Simulation summary

CaAgAu (space group Pnma) was studied in r2SCAN, where its abs. cross section per particle volume (small sphere in water, 400–700 nm) equals 30 μm²/μm³ and its abs. cross section per particle volume (small sphere in water, 700–1350 nm) equals 6.1 μm²/μm³.

Within r2SCAN, VCuAu2 (space group P4/mmm) is found to have an abs. cross section per particle volume (small sphere in water, 400–700 nm) of 15 μm²/μm³ and an abs. cross section per particle volume (small sphere in water, 700–1350 nm) of 4.3 μm²/μm³.

Within r2SCAN, ScTiZn₆ (space group P6̄m2) is found to have an abs. cross section per particle volume (small sphere in water, 400–700 nm) of 16 μm²/μm³ and an abs. cross section per particle volume (small sphere in water, 700–1350 nm) of 5.6 μm²/μm³.

Sc₆Rh₅Ir (space group Cmmm) was studied in r2SCAN, where its abs. cross section per particle volume (small sphere in water, 400–700 nm) equals 23 μm²/μm³ and its abs. cross section per particle volume (small sphere in water, 700–1350 nm) equals 5.1 μm²/μm³.

Ba₂Ni₂Ir (space group R3̄m) was studied in r2SCAN+rVV10, where its abs. cross section per particle volume (small sphere in water, 400–700 nm) equals 19 μm²/μm³ and its abs. cross section per particle volume (small sphere in water, 700–1350 nm) equals 7.0 μm²/μm³.

Within r2SCAN, Pt₆InSb (space group P4/mmm) is found to have an abs. cross section per particle volume (small sphere in water, 400–700 nm) of 9.1 μm²/μm³ and an abs. cross section per particle volume (small sphere in water, 700–1350 nm) of 2.0 μm²/μm³.

La2Pd3AlGe4 (space group P-4m2) was studied in r2SCAN, where its abs. cross section per particle volume (small sphere in water, 400–700 nm) equals 15 μm²/μm³ and its abs. cross section per particle volume (small sphere in water, 700–1350 nm) equals 7.5 μm²/μm³.

Within r2SCAN, Ti₂NiSb (space group P2₁/m) is found to have an abs. cross section per particle volume (small sphere in water, 400–700 nm) of 13 μm²/μm³ and an abs. cross section per particle volume (small sphere in water, 700–1350 nm) of 5.4 μm²/μm³.

Sr₃ScV₂O₉ (space group P3̄m1) was studied in r2SCAN+U, where its abs. cross section per particle volume (small sphere in water, 400–700 nm) equals 3.6 μm²/μm³ and its abs. cross section per particle volume (small sphere in water, 700–1350 nm) equals 2.5 μm²/μm³.

BaMg₅Cu₂ (space group Immm) was studied in r2SCAN, where its abs. cross section per particle volume (small sphere in water, 400–700 nm) equals 23 μm²/μm³ and its abs. cross section per particle volume (small sphere in water, 700–1350 nm) equals 3.7 μm²/μm³.

YZn6Ga6 (space group Immm) was studied in r2SCAN, where its abs. cross section per particle volume (small sphere in water, 400–700 nm) equals 6.5 μm²/μm³ and its abs. cross section per particle volume (small sphere in water, 700–1350 nm) equals 1.9 μm²/μm³.

RhGe₄ (space group P3₁21) was studied in r2SCAN, where its abs. cross section per particle volume (small sphere in water, 400–700 nm) equals 7.8 μm²/μm³ and its abs. cross section per particle volume (small sphere in water, 700–1350 nm) equals 2.3 μm²/μm³.